According to r²SCAN, a Ga atom (bonded to 4 O; 2.58 Å from the defect) at an O vacancy (charge +2; the missing O was bonded to 1 In and 2 Ga; nearest metals Ga at 2.6 Å, In at 2.7 Å, Ga at 2.8 Å, Zn at 3.3 Å and Ga at 3.3 Å) in amorphous multicomponent oxide with In, Ga and Zn cations in a mole ratio of 2:1:2 (remark: such values missed their lab check; a learned potential made the glass) has a nuclear quadrupole coupling constant C_Q of ⁷¹Ga of 38.4 MHz and an electric-field-gradient (EFG) asymmetry η of 0.33.
According to LDA, polar orthorhombic HfO$_{2}$ (space group Pca2_1) with 6.25% of the cations replaced by Al and 3.12% of the anions replaced by F (stress-free, one SQS (Hf$_{30}$Al$_{2}$O$_{62}$F$_{2}$), homogeneous switching, polar layers become spacers and spacers become polar) (remark: not checked against measurements) has a polarization switching barrier of 107.1 meV per formula unit, a total energy change on polarization reversal with the dopant configuration frozen of 34.5 meV per formula unit and a c-axis spontaneous polarization, half the polarization change on switching of 50.4 μC/cm2.
At the LAK on r2SCAN geometries level, an O atom (neighbours Ga at 1.82 Å (which has 4 O), Ga at 1.90 Å (3 O), Ga at 1.95 Å (5 O); 3.29 Å from the defect) at an O vacancy holding one H (charge 0; as H on metal; the missing O was bonded to 2 Ga and 1 Zn; nearest metals Ga at 1.9 Å, Ga at 2.0 Å, Zn at 2.3 Å, Ga at 3.2 Å and Ga at 3.3 Å) in amorphous Ga-Zn oxide (Ga:Zn = 5:1) (remark: not checked against measurements; a learned potential made the glass; it may ionize in a larger cell; this form is never the stable one in HSE06) shows a contact hyperfine parameter for O-17 of -56.7 MHz, a smallest-magnitude principal component of the oxygen-17 hyperfine interaction of -47.6 MHz, a ¹⁷O hyperfine coupling A$_{yy}$ (intermediate-magnitude principal value) of -47.8 MHz and a largest-magnitude principal component of the oxygen-17 hyperfine interaction of -74.8 MHz.
According to transition-state theory on rev-vdW-DF2//r2SCAN+rVV10, the reaction O-H* + MoO2Cl2 → O-MoO2Cl* + HCl at a full inhibitor layer of 1,2-ethanedithiol (bound by ethanedithiol + OH* → C2H5S2* + H2O; 2.7 per nm²), less one molecule per cell, on OH-terminated amorphous Al$_{2}$O$_{3}$ (7.2 OH nm⁻²) (1.11 nm² surface unit cell, gas-phase pressure of 10 Pa) (remark: not checked against measurements; one patch of a glass that a learned potential made; the slab has a lower form; with estimated vibrations) has a log10(net TOF / s⁻¹) at 250 °C, without competing reactions of 1.4, a log10(net TOF / s⁻¹) at 400 °C, without competing reactions of 0.7 and a log10(net TOF / s⁻¹) at 550 °C, without competing reactions of 0.3.
At the rev-vdW-DF2 level, N$_{2}$(a) → 2 N(a) over Mo(110) predosed with F to 10.7 atoms/nm² (in-plane cell area 1.12 nm²) (remark: this method missed its lab check on clean surfaces' barriers; the layer rearranges into a higher form than its reference, and a lower one may exist; the layer has a lower arrangement that the search missed) shows a forward activation barrier from the adsorbed reactant of 0.80 eV and an E$_{a}$,rev (from separately adsorbed products) of 2.76 eV.
At the r2SCAN ΔSCF on r2SCAN+rVV10 geometries level, a C atom (bonded to 3 H and N; one of 2 alike) of intact adsorbed SiMe3(NMe2) on hydroxylated (-111) face of monoclinic-phase HfO$_{2}$ bearing 2.3 terminal and 2.3 bridging OH groups per square nanometer (adsorbed at a surface density of 0.76 × 10¹⁴ per cm²) (remark: not checked against measurements) shows a ΔE$_{B}$(C 1s) relative to C bound to one N and 3 H in gaseous (CH3)3SiN(CH3)2 of -0.68 eV, a C 1s BE shift (initial-state only, vs. C bound to 3 H and N in TMSDMA gas) of 0.63 eV and a relaxation contribution to the C 1s XPS chemical shift (referenced to C with 3 H and one N as bonded neighbors in TMSDMA vapor) of -1.31 eV.
At the DD-PBE0 on HSE06 geometries level, a gallium-site vacancy in wurtzite GaN (P6$_{3}$mc, No. 186) (charge -1, spin 1, about Cs symmetry, nucleus: Ga with 4 N at 1.92 to 1.95 Å, 1.93 Å from the atom with the most spin, mean of 2 alike) (remark: the isotropic part lacks core polarization) shows an isotropic hf interaction constant a of ⁶⁹Ga of -46.4 MHz and a b(⁶⁹Ga) (axial hf term, A∥ = a + 2b) of 1.63 MHz.
According to r²SCAN, an H atom (neighbours Zn at 1.67 Å (which has 4 O), In at 1.94 Å (4 O); nearest O at 2.53 and 2.73 Å; H at 2.11 Å) at an O vacancy holding two H (charge +1; as two H on metals; the missing O was bonded to 1 In, 1 Ga and 2 Zn; nearest metals In at 1.8 Å, Zn at 2.2 Å, Zn at 2.2 Å, Ga at 2.3 Å and Zn at 3.5 Å) in amorphous In-Ga-Zn oxide (In:Ga:Zn = 2:1:1) (remark: a learned potential made the glass; the structure isn't a minimum in HSE06; this form is never the stable one in HSE06) has a ¹H isotropic hyperfine parameter a of 461 MHz, a smallest-magnitude eigenvalue of the ¹H hyperfine matrix of 460 MHz, a second-strongest principal hyperfine coupling to the hydrogen-1 nucleus of 461 MHz and a strongest principal hyperfine coupling to the hydrogen-1 nucleus of 463 MHz.
According to ωB97M-V//ωB97X-D3(BJ), loss of F⁻ from gaseous CoF$_{3}$⁻ to give CoF$_{2}$ (remark: not checked against measurements) has an energy change on dissociation at 0 K of 3.43 eV.
According to r2SCAN ΔSCF on r2SCAN+rVV10 geometries, a surface Ru atom (bonded to 6 Al and 4 Ru, and to Si and Cl of the adsorbate; 0.2 Å above the adsorbate-free surface's top heavy atom) beside reacted SiHCl3 (split into Cl2Si (on Ru), H (on Ru) and Cl (on Al and Ru)) on bare RuAl(110) (coverage 1.00 per nm²) (remark: its lab check passed, but had no case like this; other products may be lower) has a ΔE$_{B}$(Ru 3d5/2) relative to the substrate line of 0.31 eV, a Ru 3d5/2 BE shift from the substrate line (initial-state part only) of 0.32 eV and a ΔBE_final(Ru 3d5/2) vs. substrate peak of -0.01 eV.
At the rev-vdW-DF2 level, Ru(CH2CHCHCH2)(PhEt) adsorbed on Ru(0001) precovered with 0.6 PhEt per nm² (1.59 nm² cell, PhEt: ethylbenzene) shows a total net Bader charge summed over the adsorbate atoms of -0.49 e, an adsorption-induced work function shift Δφ of -0.70 eV and a harmonic ν$_{max}$ of the adsorbate of 3095 cm⁻¹.
According to HSE, V_O–2H complex near the interface of a-Al$_{2}$O$_{3}$ on a-InGaZn$_{4}$O$_{7}$ (within non-crystalline InGaZn$_{4}$O$_{7}$, 6.4 Å from interface no. 1) (remark: one site in one model; this method missed its lab check) has an isotropic In-115 hyperfine coupling constant of the atom with the largest spin density, charge state +1 of 3831.3 MHz.
According to r2SCAN on r2SCAN+rVV10 geometries, a slab model of the tetragonal ZrO$_{2}$ (101) surface (P42/nmc, free-standing, 5 cation layers) (Miller indices referred to a 3.6 × 3.6 × 5.2 Å cell, 4 H$_{2}$O adsorbed per 45 Å² surface cell on each side) (remark: the same calculation in r2SCAN+rVV10 missed its lab check) has an E$_{surf}$ (mean of both faces, relative to the crystal and free H2O at 0 K) of -0.32 J m-2 and a [E(slab + n H$_{2}$O) − E(bare slab) − n E(H$_{2}$O)]/n of -1.108 eV.
At the r²SCAN level, a Ga atom (neighbours O at 1.82, 1.82 and 1.83 Å; nearest metal Zn at 2.75 Å; 2.15 Å from the defect) with the most spin in its sphere at an O vacancy (charge +1; the missing O was bonded to 1 In, 1 Ga and 1 Zn; nearest metals Zn at 1.7 Å, Ga at 2.1 Å, In at 2.5 Å, Ga at 3.2 Å and Ga at 3.5 Å) in InGaZnO$_{4}$ (amorphous, quench rate = 270 K/ps) (remark: not checked against measurements; a learned potential made the glass; this method's Ga and In couplings were 30 to 70% too small in two measured radicals; the isotropic part lacks core polarization; this form is never the stable one in HSE06) shows an isotropic hyperfine parameter for ⁶⁹Ga of 1042 MHz, a smallest-magnitude principal value of the ⁶⁹Ga hyperfine tensor of 981 MHz, an intermediate-magnitude ⁶⁹Ga A-tensor principal component of 982 MHz and a ⁶⁹Ga hyperfine tensor eigenvalue of greatest magnitude of 1162 MHz.
According to r²SCAN, sulfur substituting for oxygen in A-La$_{2}$O$_{3}$ (lattice site of multiplicity 1 and Wyckoff letter a, bonded to 6 La and 6 O, bond lengths averaging 2.94 Å) (remark: this charge state isn't settled) has a d$_{min}$(S–O), q = +2 of 1.71 Å and a S dopant offset from the lattice site at q = +2 of 0.05 Å.
At the LAK on r2SCAN geometries level, an O atom (bonded to 4 Zn; 3.33 Å from the defect) at interstitial H (charge +1; as a hydroxyl; nearest metals Zn at 2.3 Å, Zn at 2.4 Å, Zn at 2.5 Å, Zn at 2.7 Å and Zn at 3.0 Å) in amorphous ternary oxide containing gallium and zinc in a mole ratio of 1 to 5 (remark: such values missed their lab check; a learned potential made the glass) shows a ¹⁷O quadrupole coupling C_Q (eQV_zz/h) of -1.24 MHz.
According to vdW-DF2, ZnMe2 adsorbed on bare Co(0001) (coverage 1.19 per nm², reacted: split into ZnCH3 (on Co) and CH3 (on Co), 1 Zn-C bond opened) (remark: the same calculation in r2SCAN+rVV10 missed its lab check; other products may be lower) has a reactive adsorption energy relative to the gas-phase molecule (negative = exothermic) of -0.88 eV.
According to r2SCAN+rVV10 on rev-vdW-DF2 geometries, an ordered monolayer of the alcohol C12H26O (R-OH → RO* + H*, R = dodecyl, H* on a surface anion) on bare Cu2O(111) (4.84 molecules per nm², 3 per cell) (remark: this kind of calculation missed its lab check; such changes were mostly too negative; a non-stoichiometric surface may be more stable; not every molecule is bonded to the surface; protons moved, so the layer isn't quite the equation's product; includes a rearrangement of the surface) has a surface-dipole contribution to the work function change on coating (vacuum-level step, no band bending) of -1.64 eV.
At the DD-r2SCAN + one-dimensional multiphonon theory with HSE06 coupling level, Os on Si's site in α-quartz SiO2 (P3221) (net spin 2 μB at charge -2 and 3 μB at charge -3) (remark: a lower electronic state was found; an unsure charge correction; the repulsion is overstated; such values missed their lab check badly, and real capture can be far faster) shows an electron capture cross-section σ$_{n}$ at room temperature via direct multiphonon emission, defect charge q = -2 before capture of 1e-22 cm².
According to rev-vdW-DF2//r2SCAN+rVV10, tetrakis(dimethylamido)hafnium adsorbed on a full inhibitor layer of (diethylamino)trimethylsilane (bound by SiMe3(NEt2) → SiC7H18N* + ½ H2; 2.0 per nm²) on clean W(110) surface (A = 1.48 nm² per cell) (remark: not checked against measurements; its electronic state is in doubt) has a molecular adsorption energy, E(surface + molecule) − E(surface) − E(molecule) of -0.71 eV.
According to r²SCAN, HfO$_{2}$:(In,Ta) in the polar Pca2₁ phase, on 12.5% and 12.5% of cation sites respectively (stress-free, one SQS (Hf$_{24}$In$_{4}$Ta$_{4}$O$_{64}$), homogeneous switching, polar layers become spacers and spacers become polar) (remark: not checked against measurements) has a polarization switching barrier of 34.9 meV per formula unit, a total energy change on polarization reversal with the dopant configuration frozen of 0.1 meV per formula unit and a c-axis spontaneous polarization, half the polarization change on switching of 50.9 μC/cm2.
According to CCSD(T)//ωB97X-D3(BJ), gaseous MoCl(NCMe) (name: (acetonitrile)chloromolybdenum) (remark: not checked against measurements) has an anion vertical detachment energy of 1.68 eV.
At the r2SCAN-D4//ωB97X-D3(BJ) level, gaseous n-C3F7 (name: heptafluoropropyl radical) (remark: not checked against measurements) shows an IE_v of 10.20 eV, a vertical electron affinity (VEA) of 0.73 eV and an anion vertical detachment energy of 2.66 eV.
At the GGA-PBEsol level, polar orthorhombic (Pca21) ZrO2 with Mo on 6.25% of the cation sites and compensating vacancies on 3.12% of the cation sites (stress-free, one quasi-random Zr29Mo2O64 cell, single domain, axis 1 the long one and 3 along the polarization as counted from fluorite) (remark: not checked against measurements) shows a piezoelectric coefficient e$_{33}$ of -1.80 C m⁻², a piezoelectric coefficient e$_{31}$ of -2.64 C m⁻², a piezoelectric coefficient e$_{32}$ of -2.05 C m⁻², a piezoelectric coefficient e$_{15}$ of -0.37 C m⁻² and a piezoelectric coefficient e$_{24}$ of 0.66 C m⁻².